a single Re adatom on Pd(111) was studied in DFT (PBEsol) (remark: functionals disagree on its spin), where its closest Pd separation at the energetically most favourable adsorption site equals 2.30 Å, its adatom height at the lowest-energy site, relative to the outermost atom of the clean surface equals 1.46 Å, its QTAIM (Bader) charge at the minimum-energy site equals 0.54 e and its magnitude of the adatom's Hirshfeld magnetic moment (spin only) at the lowest-energy site equals 1.18 μB.